First-principles data

Calculations on Ag(111) on ZnGeO3(0001) with r2SCAN+rVV10 (remark: this method failed a lab check: work of separation) yield a work of separation (WoS) of 1.07 J/m2.